Simulation summary

PBEsol + SOC gives cubic YPt4Au (F-43m) a plasma energy of 4.4 eV, a root mean square Fermi speed of 0.46 ×10⁶ m/s, a coupling weighted logarithmic mean phonon energy of 6.3 meV, a coupling weighted root mean square phonon energy of 9.8 meV, a lambda times mean square phonon energy of 69 meV² and a phonon energy below which half of lambda lies of 5.8 meV. r2SCAN predicts that Nb3Se2 (I4/mmm) has a plasma energy of 4.1 eV, a root mean square Fermi speed of 0.63 ×10⁶ m/s, a states of both spins at Fermi level of 0.33 per eV per atom, an electron phonon coupling lambda of 0.40, a transport electron phonon coupling of 0.42 and a phonon energy below which half of the transport coupling lies of 18 meV. PBEsol + SOC gives tetragonal Ir2NbAl (P4/mmm) a plasma energy of 6.4 eV, a root mean square Fermi speed of 0.70 ×10⁶ m/s, a states of both spins at Fermi level of 0.45 per eV per atom, an electron phonon coupling lambda of 0.46, a transport electron phonon coupling of 0.44 and a phonon energy below which half of the transport coupling lies of 16 meV. r2SCAN predicts that monoclinic Zr3C2O (C2/m) has a plasma energy of 4.9 eV, a root mean square Fermi speed of 0.67 ×10⁶ m/s, a states of both spins at Fermi level of 0.27 per eV per atom, an electron phonon coupling lambda of 0.42, a transport electron phonon coupling of 0.46 and a phonon energy below which half of the transport coupling lies of 32 meV. r2SCAN predicts that monoclinic Sc3SiSe2 (C2/c) has a plasma energy of 3.8 eV, a root mean square Fermi speed of 0.59 ×10⁶ m/s, a states of both spins at Fermi level of 0.32 per eV per atom, an electron phonon coupling lambda of 0.21, a transport electron phonon coupling of 0.26 and a phonon energy below which half of the transport coupling lies of 24 meV. r2SCAN gives hexagonal Pr7Pt3 (P6_3mc) a plasma energy of 1.8 eV, a root mean square Fermi speed of 0.21 ×10⁶ m/s, a coupling weighted logarithmic mean phonon energy of 7.6 meV, a coupling weighted root mean square phonon energy of 9.0 meV, a lambda times mean square phonon energy of 52 meV² and a phonon energy below which half of lambda lies of 7.7 meV. r2SCAN gives tetragonal Ti4Ru5Zn (P4/mmm) a plasma energy (a) of 4.8 eV and a plasma energy (c) of 4.5 eV. r2SCAN predicts that orthorhombic Tm2AlSi2 (Immm) has a plasma energy of 4.3 eV, a root mean square Fermi speed of 0.52 ×10⁶ m/s, a states of both spins at Fermi level of 0.51 per eV per atom, an electron phonon coupling lambda of 0.46, a transport electron phonon coupling of 0.46 and a phonon energy below which half of the transport coupling lies of 23 meV.